{"compound": "amorphous arsenic-tellurium-selenium (13 at.% As, 63 at.% Te and 24 at.% Se)", "method": "r²SCAN+rVV10", "remark": "a learned potential made the glass", "c_v (harmonic, 500 K) [J/g·K]": 0.226, "c_v (harmonic, 600 K) [J/g·K]": 0.227}